First-principles data

With hybrid DFT (HSE06), we obtain for Ru$_{Nb}$ in Cr3Si-type Nb$_3$Al (sublattice concentration 1/24) a mean density of states in a window of roughly ±0.4 eV centred on E$_F$ of 0.914 states/eV per atom.
With DFT (LDA), we obtain for the (010) face of orthorhombic AgGaS$_2$ (11.9 Å slab) an electron affinity χ of 4.62 eV.
Calculations on Cs4In2S5 (P-1) with hybrid DFT (HSE06) yield a computed maximum bandgap in the neighbourhood of the Fermi energy of 3.338 eV and a computed energy gap between occupied and unoccupied states of 3.338 eV.
With WC, we obtain for Y$_2$AlCo$_2$Ir (C2/m) (remark: doubtful: it includes the strain energy of another functional's geometry) a formation energy per atom of -0.54 eV/atom.
With DFT-PBEsol, we obtain for a neutral In vacancy (site 2 of 3) in In3Ga2Al2Sb7 (Cm) (42-atom cell, from the pure elements) a formation energy E$_f$ of 1.83 eV.
Calculations on the (11$\bar{2}$0) face of LaHfSbO$_6$ (P312) (10.8 Å slab) with hybrid DFT (HSE06) yield an average nearest-neighbor distance of 2.002 Å, a height difference between the highest and lowest nuclei in the film of 9.855 Å and a minimum interatomic distance of 1.888 Å.
Calculations on Hf$_4$CrN$_4$ (I4/m) with SevenNet-l3i5 (machine-learned potential) yield a G$_H$ of 71.09 GPa, a modulus of elasticity (Hill average) of 189.4 GPa, a c$_{11}$ of 256.8 GPa, a c$_{12}$ of 189.7 GPa, a c$_{13}$ of 93.15 GPa and a c$_{33}$ of 437.5 GPa.
With DFT (r2SCAN), we obtain for neutral Vac$_{Zr}$ in ordered ZrBr$_{2.5}$Cl$_{0.5}$ (Amm2) (supercell size: 32 atoms, reference: pure elements) (remark: doubtful: it includes the strain energy of another functional's geometry) a formation energy E$_f$ of 1.83 eV.
With DFT-PBEsol, we obtain for Pd8NiPt3 (P1) a mean density of states in a window of roughly ±0.4 eV centred on E$_F$ of 1.703 states/eV per atom, a spin polarisation in the vicinity of the Fermi level of -20.69 % and a maximum local spin moment of 0.942 μ_B.
With DFT (r2SCAN), we obtain for neutral Vac$_{Al}$ in La$_2$Ru$_2$Al (Immm) (calculated in a cell of 35 atoms) a mean density of states in a window of roughly ±0.4 eV centred on E$_F$ of 0.607 states/eV per atom.
With r2SCAN+rVV10, we obtain for the (100) face of FePt$_3$Ga (C2/c) (4.4 Å slab) an E$_{surf}$ of 1.80 J m-2.
Calculations on Hg2MgCd5Te8 (Pm) with PET-OMat-S (machine-learned potential) yield a transverse elastic wave velocity in the polycrystal of 1.492 km/s and a Θ$_D$ (elastic) of 150.5 K.
Calculations on Re$_{Cu}$ (site 2 of 2) in kesterite Cu$_2$ZnGeTe$_4$ (sublattice concentration 1/8) with vdW-DF2 (remark: doubtful: it includes the strain energy of another functional's geometry) yield a substitution energy E$_{sub}$ of 2.19 eV.
With hybrid DFT (HSE06), we obtain for the (11-20) surface of VHf2TaC4 (R-3m) (4.7 Å film) a mean density of states in a window of roughly ±0.2 eV centred on E$_F$ of 0.327 states/eV per atom.
Calculations on Cu$_2$Al$_4$AsPSe$_4$ (C222) with DFT (r2SCAN) yield a directionally averaged hole effective mass (harmonic mean) of 0.502 m0, a G$_H$ of 35.75 GPa, a modulus of elasticity (Hill average) of 92.75 GPa, a mixing energy relative to CuAl$_2$AsSe$_2$ and CuAl$_2$PSe$_2$ in the I$\bar{4}$m2 structure of 0.441 meV atom⁻¹, a ν$_{VRH}$ of 0.297 and a longitudinal wave velocity of the polycrystalline aggregate of 5.426 km/s.
Calculations on Lu substituting for Pt in PtN2 (Pa-3) (1 in 8) with DFT-PBEsol yield a substitution energy E$_{sub}$ of -1.52 eV.
Calculations on BaAg$_2$SiSe$_2$Te$_2$ (Fmm2) with SCAN yield a computed band gap of 0.62 eV.
With DD-RSH-CAM, we obtain for ferroelectric α-K$_2$ZnBr$_4$ (P2$_1$) a computed maximum bandgap in the neighbourhood of the Fermi energy of 6.966 eV and a computed energy gap between occupied and unoccupied states of 6.966 eV.
Calculations on Si$_{Pt}$ in FeSi-type PtAl (Si doping level: 3.12%) with r2SCAN+SOC yield a mean density of states in a window of roughly ±0.4 eV centred on E$_F$ of 0.152 states/eV per atom.
With hybrid DFT (HSE06), we obtain for the (11$\bar{2}$0) face of AuGaS$_2$ (R$\bar{3}$m) (5.4 Å slab) (remark: doubtful: the cell's symmetry or starting geometry may have kept it from a lower structure) an average nearest-neighbor distance of 2.298 Å, a height difference between the highest and lowest nuclei in the film of 3.842 Å and a minimum interatomic distance of 2.244 Å.
Calculations on Ag$_2$Cu$_3$In (P3m1) with DFT-PBEsol yield a mean density of states in a window of roughly ±0.4 eV centred on E$_F$ of 0.314 states/eV per atom.
Calculations on LaRhAsO (P4/nmm) with DFT (LDA) yield a computed band gap of 0.00 eV.
Calculations on neutral Vac$_{Rh}$ in ScRhIn$_5$ (P4/mmm) (calculated in a cell of 28 atoms) with hybrid DFT (HSE06) yield a mean density of states in a window of roughly ±0.4 eV centred on E$_F$ of 0.322 states/eV per atom.
Calculations on a freestanding sheet of HfPt$_2$S$_3$Se$_3$ (Cm) (3 ML) with rVV10 yield a directionally averaged hole effective mass (harmonic mean) of 0.251 m0.
Calculations on neutral Vac$_{O}$ (next to 4 Ni and 2 Zn) in Ni$_4$ZnO$_5$ (C2/m) (supercell size: 30 atoms, reference: pure elements) with r2SCAN+rVV10 (remark: not the ground state; doubtful: it includes the strain energy of another functional's geometry) yield a formation energy E$_f$ of 4.51 eV.
With DFT (r2SCAN), we obtain for K2PbSnAs2 (P3m1) a computed band gap of 0.51 eV.
Calculations on a neutral As vacancy (site 5 of 6) in InAl7As8 (Pmm2) (32-atom cell, from the pure elements) with MACE-MPA-0 (machine-learned potential) yield a formation energy E$_f$ of 3.56 eV.
Calculations on the (111) surface of vacancy-ordered double perovskite K2TiCl6 (Fm-3m) (11.2 Å film) with hybrid DFT (HSE06) yield an E$_{surf}$ of 0.05 J m-2.
With EAM (force field), we obtain for Ta$_3$WAl$_{12}$ (Immm) a maximum phonon frequency at Γ (simulation cell) of 322.5 cm⁻¹ and a mixing energy relative to TaAl$_3$ and WAl$_3$ in the I4/mmm structure of -0.610 meV atom⁻¹.
Calculations on Mn substituting for Mo (site 1 of 3) in WMo7 (R-3m) (1 in 28) with DFT-PBEsol yield a substitution energy E$_{sub}$ of 0.52 eV.
With hybrid DFT (HSE06), we obtain for a freestanding sheet of Si$_2$Se an a-axis length of 3.599 Å, a b of 3.923 Å and a vertical distance between the top and bottom atoms of 6.987 Å.
Calculations on neutral O$_{i}$ in ordered Mg$_{0.5}$Cd$_{1.5}$SnO$_4$ (Pm) (supercell size: 56 atoms, reference: pure elements) with DFT (r2SCAN) yield a formation energy E$_f$ of 1.53 eV.